DFT results

| crystal | symmetry | case | functional | remark | result |
|---|---|---|---|---|---|
| 1T-Li2MnO2 | - | 300 K | r2SCAN+U | - | median mean free path Λ of thermal energy carriers 21 nm; median velocity of the phonons responsible for heat conduction 4.2 km s⁻¹; median lifetime of the phonons responsible for heat conduction 5.1 ps |
| Hf2 N2 S1 | Immm | 600 K | DFT (r2SCAN) | - | a-axis lattice thermal conductivity of a single 100 nm grain 6.4 W/(m·K); grain-interior phonon thermal conductivity parallel to b at 100 nm grain size 6.5 W/(m·K); lattice thermal conductivity along the c axis within a single 100 nm grain 2.2 W/(m·K) |
| Co1 Cu2 S4 Sn1 | I-42m | - | r2SCAN and PBEsol+U | - | vibrational frequency with the highest IR intensity 329 cm⁻¹; highest infrared intensity among the vibrational modes 508 km/mol; total infrared absorption intensity 1289 km/mol; frequency of the highest polar LO mode 345 cm⁻¹ |
| O4 Sn3 | P42/mbc | - | DFT (r2SCAN) | - | frequency of the highest phonon mode 622 cm⁻¹; first moment of the normalized phonon density of states 299 cm⁻¹; ΘD from the first moment of the phonon DOS 573 K; largest frequency gap in the phonon band structure 20 cm⁻¹; zero-point vibrational energy 55.5 meV/atom; specific heat cv at 298 K 0.339 kJ/(kg K) |
| ordered GeTe0.5Se0.5 | Pmc21 | 300 K | r2SCAN+rVV10 | - | median velocity of phonons carrying heat along the best-conducting direction 1.5 km s⁻¹; median phonon scattering time for heat-carrying modes in the direction of best heat conduction 3.6 ps |
| Cr1 Cu3 S4 | P-43m | 600 K | DFT (r2SCAN) | - | frequency at which the normalised accumulated lattice thermal conductivity reaches 50% 33 cm⁻¹; frequency at which the normalised accumulated lattice thermal conductivity reaches 90% 65 cm⁻¹ |
| AgAuAl2O4 | P-6m2 | - | r2SCAN with spin–orbit coupling | The undoped crystal's own electrons and holes change the coefficient by 10 μV/K or more up to 10¹⁸ per cm³ at 600 K and up to 10¹⁹ at 900 K, and the second set's often at heavier doping and lower temperature too. Those values hang on the gap, and on giving electrons and holes the same relaxation time. r2SCAN usually makes a gap too narrow. HSE06 gives these bands a gap of 1.36 eV | thermoelectric power of the undoped crystal parallel to the a axis at 600 K 382 uV/K; thermoelectric power of the undoped crystal parallel to the a axis at 900 K 280 uV/K; undoped thermopower at 600 K with ∇T along c -641 uV/K; undoped thermopower at 900 K with ∇T along c -466 uV/K |
| Al1 Nb3 O24 P6 | R3 | n-type conduction | r2SCAN with spin–orbit coupling | The electrons are so heavy that they may hop rather than move in bands, which the calculation assumes | Seebeck coefficient (1e+18 cm⁻³ doping, 600 K) -770 uV/K; Seebeck coefficient (1e+19 cm⁻³ doping, 600 K) -572 uV/K; Seebeck coefficient (1e+20 cm⁻³ doping, 600 K) -374 uV/K; Seebeck coefficient (1e+21 cm⁻³ doping, 600 K) -176 uV/K |
| kesterite Ag2ZnSiSe4 | - | inner-shell 3d electrons of Ag atoms, reference: silver, in space group 225 | DFT (r2SCAN) | - | electron binding energy with the valence band edge Ev taken as zero 367.38 eV; XPS chemical shift -0.92 eV; initial-state component of the XPS chemical shift -1.88 eV; core-level shift due to final-state effects 0.96 eV |
| α-ZrI2 | - | n-type conduction | r2SCAN with spin–orbit coupling | The undoped crystal's own electrons and holes change the coefficient by 10 μV/K or more up to 10¹⁸ per cm³ at 300 K, up to 10²⁰ at 600 K and up to 10²⁰ at 900 K, and the second set's often at heavier doping and lower temperature too. Those values hang on the gap, and on giving electrons and holes the same relaxation time. r2SCAN usually makes a gap too narrow. HSE06 gives these bands a gap of 0.64 eV | Seebeck coefficient (1e+18 cm⁻³ doping, 600 K) -47 uV/K; Seebeck coefficient (1e+19 cm⁻³ doping, 600 K) -145 uV/K; Seebeck coefficient (1e+20 cm⁻³ doping, 600 K) -296 uV/K; Seebeck coefficient (1e+21 cm⁻³ doping, 600 K) -129 uV/K |
| Lu1 O9 Ta3 | P21/m | n-type conduction | r2SCAN with spin–orbit coupling | - | Seebeck coefficient (1e+18 cm⁻³ doping, 300 K) -595 uV/K; Seebeck coefficient (1e+19 cm⁻³ doping, 300 K) -399 uV/K; Seebeck coefficient (1e+20 cm⁻³ doping, 300 K) -215 uV/K; Seebeck coefficient (1e+21 cm⁻³ doping, 300 K) -71 uV/K |
| Ag3 Cs1 Gd2 Se5 | Cmcm | - | r2SCAN+rVV10 | - | vibrational Helmholtz energy A_vib at 50 K 19 meV/atom; vibrational Helmholtz energy A_vib at 100 K 11 meV/atom; vibrational Helmholtz energy A_vib at 200 K -17 meV/atom; vibrational Helmholtz energy A_vib at 298 K -58 meV/atom; vibrational Helmholtz energy A_vib at 600 K -227 meV/atom; vibrational Helmholtz energy A_vib at 1000 K -511 meV/atom |